According to optB88-vdW//rev-vdW-DF2, the reaction CH2C(O)CHC* + O* → CHC(O)CHC* + OH* on Mo(110) (remark: the same calculation in rev-vdW-DF2 missed its lab check) has an activation barrier with respect to the separately adsorbed reactants of 1.67 eV.
At the r2SCAN+rVV10//rev-vdW-DF2 level, the Al(C₂H₅)₂* + TiBr₄* → Al(C₂H₅)₂Br* + TiBr₃* step on the (110) surface of Al₃Ti with Al termination (remark: the same calculation in rev-vdW-DF2 missed its lab check; may include the slab's own magnetism; the program warned about an electronic state; a reactant or product has no intact minimum) shows an activation barrier with respect to the separately adsorbed reactants of 0.36 eV.
At the optB88-vdW//rev-vdW-DF2 level, the reaction Co(iPr-amd)2* + H* → Co(iPr-amd)* + HiPr-amd* on Co/Si-terminated CoSi(100) (HiPr-amd: N,N'-diisopropylacetamidine, iPr-amd: N,N'-diisopropylacetamidinate) (remark: the same calculation in rev-vdW-DF2 missed its lab check; close to its periodic image, so may depend on the cell's size; the barrier may be far too high, as the path may not begin at the reactant's lowest pose) shows an activation barrier with respect to the separately adsorbed reactants of 1.16 eV.
According to rev-vdW-DF2, the reaction Ru(MeCp)* + O* → Ru* + cyclo[C(CH3)(O)CHCHCHCH]* on Ru(0001) (remark: this method missed its lab check; only an estimate, as no saddle converged) has an activation barrier with respect to the separately adsorbed reactants of 1.64 eV.
At the optB88-vdW//rev-vdW-DF2 level, CH₃N(C)CH₂* + O* → CH₃N(C)CH* + OH* on W(110) (remark: the same calculation in rev-vdW-DF2 missed its lab check) shows an activation barrier with respect to the separately adsorbed reactants of 1.62 eV.
At the rev-vdW-DF2 level, the reaction H2O* + O* → 2 OH* on Si-terminated tetragonal MoSi2(112) precovered with 14.5 O per nm² (1.24 nm² of surface per periodic cell) (remark: this method missed its lab check on clean surfaces' barriers; the surface itself rearranges; the layer has a lower arrangement that the search missed; the layer rearranges into a lower form than its reference; may include a further rebuilding of the surface) shows an activation barrier with respect to the separately adsorbed reactants of 0.22 eV.
According to RPBE//rev-vdW-DF2, the reaction AlH3Cl* + IrCl2* → AlH2Cl* + IrHCl2* on Ir(111) (remark: a bond is so stretched that an adsorbate may be little more than its pieces; the barrier may be far too high, as the path may not begin at the reactant's lowest pose; only an estimate, as no saddle converged) has an activation barrier with respect to the separately adsorbed reactants of 0.55 eV.
At the RPBE//rev-vdW-DF2 level, the reaction TiCl4* + SiCl3* → TiCl3* + SiCl4* on Si-terminated C49-TiSi2(021) (axes a < c < b) (remark: the path may rise further; only an estimate, as no saddle converged; further bonds break past the saddle; the top lies below the separated reactants or products) shows an activation barrier with respect to the separately adsorbed reactants of 0.23 eV.